compound; symmetry; system; theory; remark; result
C14 ZrAl2; P63/mmc; -; PBEsol; -; average DOS within approximately ±0.4 eV of the Fermi level 0.379 states/eV per atom
HfTiSi4; Amm2; Ga substituting for Si (site 3 of 4), 25% Ga; revPBE; -; average DOS within approximately ±0.4 eV of the Fermi level 0.303 states/eV per atom
PtSTe; P-3m1; -; PBE+D3(BJ); -; average DOS within approximately ±0.4 eV of the Fermi level 0.398 states/eV per atom
ordered Sn0.25Si0.75; R-3m; -; LDA; -; average DOS within approximately ±0.4 eV of the Fermi level 0.102 states/eV per atom
Mn2Al2PbGe; P4mm; Mo substituting for Mn, 25% Mo; PBE+rVV10L; -; "average DOS within approximately ±0.4 eV of the Fermi level 0.495 states/eV per atom; electron spin polarization in an energy window around EF -9.68 %; net magnetic moment of the simulation cell (spin only) 7.264 Bohr magnetons; maximum local spin moment 2.370 Bohr magnetons"
WC-type TaN; -; neutral nitrogen self-interstitial, 36-atom cell; vdW-DF-cx; -; average DOS within approximately ±0.4 eV of the Fermi level 0.108 states/eV per atom
Zr3Cu2Pd2Si2; Amm2; -; r2SCAN; -; average DOS within approximately ±0.4 eV of the Fermi level 0.418 states/eV per atom
ordered W0.75Mo0.25Si2; P2/m; substitutional arsenic impurity at the silicon site (site 4 of 4), 1 in 16; PBEsol; -; average DOS within approximately ±0.4 eV of the Fermi level 0.176 states/eV per atom
ordered Zr0.5Ti0.5Si; Pmc21; neutral antisite titanium on the zirconium sublattice, 32-atom cell; PBE; -; average DOS within approximately ±0.4 eV of the Fermi level 0.385 states/eV per atom
Sn2CdSeTe2; P3m1; -; r2SCAN; -; average DOS within approximately ±0.4 eV of the Fermi level 0.118 states/eV per atom
Ti4Ni4GeSi3; Pm; substitutional silver impurity at the nickel site (site 1 of 4), 25% Ag; LDA (VWN); doubtful: the average over energy may be far from the value at the Fermi level itself, and can even change the other way; average DOS within approximately ±0.4 eV of the Fermi level 0.575 states/eV per atom
LaRu2Cd2B; P4/mmm; Ag substituting for Ru, 1 in 8; PBEsol; -; average DOS within approximately ±0.4 eV of the Fermi level 0.553 states/eV per atom
Ni7Ag; Fm-3m; -; PBEsol; -; "average DOS within approximately ±0.4 eV of the Fermi level 1.553 states/eV per atom; electron spin polarization in an energy window around EF -57.82 %; maximum local spin moment 0.602 Bohr magnetons"
TaMoS3Se; P3m1; -; optB88-vdW; -; average DOS within approximately ±0.4 eV of the Fermi level 0.385 states/eV per atom
L12 NbRu3; Pm-3m; -; revPBE; -; average DOS within approximately ±0.4 eV of the Fermi level 1.116 states/eV per atom
ordered Ta0.75Nb0.25S2; Pmm2; neutral vacancy on the tantalum sublattice (site 1 of 3), 24-atom cell; PBE+D3(BJ); -; average DOS within approximately ±0.4 eV of the Fermi level 0.590 states/eV per atom